β-Si3N4 in P63/m, As substitutional on N, 6h N site, charge +2, As relaxed off the site, like an interstitial beside a vacancy by r²SCAN -> distance r(As–Si) to the 2 nearest Si atoms adjacent to As or to its site before relaxation 2.31 angstrom, spring constant for stretching between arsenic and each of the 2 closest silicon atoms adjacent to it or to its initial position 10.8 eV/Å², As–Si distance for the 3rd nearest Si atom among the neighbors of As and of its initial site 2.78 angstrom, As–Si stretching force constant for the 3rd nearest Si among the neighbors of As and of its initial site 3.9 eV/Å²
4H-SiC, As substitutional on C, 4H polytype, hexagonal (h) C site, charge +1 by r²SCAN -> d(As–Si) for the 3 closest Si atoms 2.19 angstrom, As–Si bond-stretching force constant (3 nearest Si neighbours) 15.6 eV/Å², As–Si distance (4th nearest Si atom) 2.20 angstrom, bond-stretching force constant k between As and its 4th closest Si atom 14.6 eV/Å²